| Compound | Symmetry | Case | Theory | Remark | Conduction-band effective mass [mₑ] |
|---|---|---|---|---|---|
| Li₂Nb₂FeRuPb₂ | #115 | (2,2) superlattice | DFT-r2SCAN | doubtful | 0.44 |
| Y₂CSe | #160 | - | DFT-r2SCAN | - | 0.30 |
| FrKAg₂Te₂ | #164 | - | DFT-PBEsol | - | 0.06 |
| SrMg2AsP | Cmmm | 1 + 1 superlattice | DFT-r2SCAN | - | 0.29 |